{"compound": "α-In2Se3-type monolayer of In2S2Se (S-In-S-In-Se from the bottom)", "system": "reversed form (fourfold metal above) on the polar form's lattice, polar form being the one with its fourfold metal below", "method": "r2SCAN meta-GGA", "remark": "not checked against measurements", "energy relative to the polar phase [meV per 5-atom cell]": -1.00, "electrostatic potential difference (top vacuum minus bottom vacuum) [V]": 1.703}